Computed values

Calculations on AlBAs2 (#160) with SevenNet-l3i5 (machine-learned potential) yield a cell volume per atom of 19 A^3/atom.
With PBE, we obtain for VWN2 (Imm2) a cell volume per atom of 10 A^3/atom.